{"compound": "hexagonal close-packed Rh", "method": "PW91", "lowest q = 0 optical phonon frequency ν_opt (minus sign if imaginary) [cm-1]": 151.3}
{"compound": "ordered SnPtS3.5Se0.5", "space_group": "Cm", "method": "HSE06@PBE", "computed smallest direct gap [eV]": 2.170}